DFT results

With HISS, we obtain for Sn substituting for Al (next to 8 Al and 4 Zr) in ZrTi2Al5 (I4/mmm) (1 in 25) a density of states N(E) averaged over approximately EF ± 0.4 eV of 0.337 states/eV per atom.

With PBEsol, we obtain for a neutral Cu-on-Mn antisite in Y2MnCuC (P4/mmm) (30-atom cell, from the pure elements) (remark: not the ground state; doubtful) a defect formation energy of -0.33 eV.

With r2SCAN, we obtain for a neutral aluminum-site vacancy (V_Al) (next to 8 Al, 1 Nb and 3 Ti) in TiNbAl6 (C2/m, #12) (24-atom cell, from the pure elements) a defect formation energy of 2.91 eV.

Calculations on Y2ScGe2 (P4/mbm, #127) with PBEsol yield a calculated band-gap energy of 0.00 eV.

Calculations on a neutral sulfur-site vacancy (V_S) (site 2 of 4) in KCr5S8 (C2/m, #12) (28-atom cell) with HISS (remark: not the ground state) yield a calculated HOMO-LUMO gap of 0.319 eV, a net magnetic moment of the simulation cell (spin only) of 32 Bohr magnetons and a largest atomic spin magnetic moment of 3.385 Bohr magnetons.

Calculations on a 2D form of Ti2PS2 (R-3m, #166) (3 layers) with r2SCAN+D3(BJ) yield an average distance from each atom to its closest neighbor of 2.429 Å, a separation of the outermost nuclei along the surface normal of 22.90 Å and an average layer spacing d_avg of 8.589 Å.

Calculations on a neutral Ba interstitial in Ba3Cr2S6 (R-3c) (44-atom cell) with PBEsol (remark: not the ground state; doubtful: the moment doesn't fit the electron count, so bands are partly filled on this k-mesh) yield a net magnetic moment of the simulation cell (spin only) of 24.5 Bohr magnetons and a largest atomic spin magnetic moment of 3.185 Bohr magnetons.

Calculations on ordered Cs0.4Li0.6Br(010) surface (C2/m, #12) (4.3 Å film) with HSE06 yield an average distance from each atom to its closest neighbor of 2.670 Å, a vertical distance between the film's topmost and bottommost nuclei of 4.383 Å and a shortest interatomic distance d_min of 2.421 Å.

With PBEsol+D3(BJ), we obtain for a 2D form of ordered In0.75Ga0.25Te (remark: doubtful) an ionisation energy of 5.19 eV.

Calculations on a substitutional niobium impurity at the tantalum site (Nb_Ta) in HfTaSnSe6 (P3m1, #156) (1 in 4) with LDA yield a density of states N(E) averaged over approximately EF ± 0.4 eV of 0.276 states/eV per atom.

With PBEsol, we obtain for WPd8(100) surface (I4/mmm, #139) (8.2 Å film) a density of states N(E) averaged over approximately EF ± 0.2 eV of 1.100 states/eV per atom.

With PBEsol, we obtain for Pd6ZnSi (I4/mmm) (remark: without LO-TO splitting) an ω_max(Γ) of 285 cm⁻¹.

When CoFe (Pm-3m) is measured, the saturation moment per atom is 2.5 μB (0 K). Calculations on CoFe (Pm-3m, #221) with PBEsol yield a magnetic moment of 2.21 Bohr magnetons per atom.

Calculations on Y2In2SeS5 (Cm, #8) with rev-vdW-DF2 yield a calculated band-gap energy of 0.64 eV.

With r2SCAN, we obtain for a substitutional ruthenium impurity at the vanadium site (Ru_V) in TaV2 Laves phase (Fd-3m, #227) (1 in 16) a lattice parameter a of 7.104 Å, an average of the 6 shortest interatomic distances from the doping site of 2.507 Å and a per-atom volume change ΔV/V0 of 0.104 %.

Calculations on a substitutional gold impurity at the nickel site (Au_Ni) (next to 4 Cu, 1 Sb and 3 Sn) in Ni6Cu3Sn2Sb (P-3m1, #164) (1 in 24) with r2SCAN yield a lattice parameter a of 4.207 Å, a c lattice constant of 10.30 Å, an average of the 8 shortest interatomic distances from the doping site of 2.688 Å and a per-atom volume change ΔV/V0 of 1.511 %.

Calculations on V5Mo7(100) surface (C2/m, #12) (6.5 Å film) with HSE12s (remark: doubtful: it includes the strain energy of another functional's geometry) yield a surface energy σ of 3.37 J m-2.

Calculations on K2HfH6 (P-62m) with SevenNet-l3i5 (machine-learned potential) yield a Hill shear modulus of 19.22 GPa, a Young's modulus (Voigt–Reuss–Hill average) of 47.20 GPa, an elastic constant C11 of 55.54 GPa, an elastic constant C12 of 20.80 GPa, an elastic constant C13 of 5.22 GPa and an elastic constant C33 of 88.05 GPa.

Calculations on the (100) surface of Hf2TiN (Immm) (11.3 Å film) with r2SCAN yield a surface energy σ of 2.61 J m-2.

Calculations on FeNb2S6 (C2/m) with rVV10 yield a mean interatomic distance between sulfur and its 3 nearest neighbouring atoms of 2.475 Å.

With optB88-vdW, we obtain for HfZr2Cu (P4/mmm, #123) a calculated band-gap energy of 0.00 eV.

With r2SCAN, we obtain for a substitutional indium impurity at the tin site (In_Sn) in Fe2CoSn (F-43m, #216) (1 in 8) a lattice parameter a of 5.978 Å, an average of the 8 shortest interatomic distances from the doping site of 2.596 Å and a per-atom volume change ΔV/V0 of 0.274 %.

With r2SCAN, we obtain for Al substituting for Cd (site 3 of 3) in Cd3AsI3 (Pm) (1 in 12) a lattice parameter a of 7.493 Å, a cell length b of 4.531 Å, a c lattice constant of 7.865 Å, an average of the 2 shortest interatomic distances from the doping site of 2.426 Å and a per-atom volume change ΔV/V0 of 0.116 %.

Calculations on In5GaSb6 (C2, #5) with PBEsol yield an average volume per atom of 33.6 Å3/atom.

Calculations on Ti3Rh3Pt3CuPd2 (P-1) with HISS+SOC yield a density of states N(E) averaged over approximately EF ± 0.4 eV of 0.354 states/eV per atom and a mixing energy relative to TiRhPtPd and TiRhPtCu in the Pmmm structure of -2.663 meV per atom.

With r2SCAN, we obtain for Cl substituting for Si (site 1 of 3) in open-framework Si (Si24) (Cmcm) (1 in 60) a substitution energy E_sub of 2.04 eV.

With r2SCAN+SOC, we obtain for HfTa5W6(001) surface (Immm, #71) (20.5 Å film) (remark: doubtful: it includes the strain energy of another functional's geometry) a surface energy σ of 3.09 J m-2.

Calculations on a neutral Zn-on-Sn antisite (site 2 of 2) in MgZnSn3O8 (Cm) (26-atom cell, from the pure elements) with LDA (remark: doubtful: it includes the strain energy of another functional's geometry) yield a defect formation energy of 4.19 eV.

With mBEEF, we obtain for a neutral Te-on-In antisite in KInTe2 (I4/mcm) (32-atom cell, from the pure elements) (remark: doubtful: it includes the strain energy of another functional's geometry) a defect formation energy of 2.55 eV.

Calculations on ordered GeSe0.25Te0.75 (Pm, #6) with rVV10 yield an average volume per atom of 28.4 Å3/atom.

Calculations on a substitutional vanadium impurity at the hafnium site in t-HfO2 (6.25% V) with vdW-DF-cx yield a net magnetic moment of the simulation cell (spin only) of 1 Bohr magnetons and a largest atomic spin magnetic moment of 0.910 Bohr magnetons.

Calculations on IrSiTe(010) surface (P2_1/c, #14) (6.3 Å film) with LDA yield an electron affinity of 4.81 eV.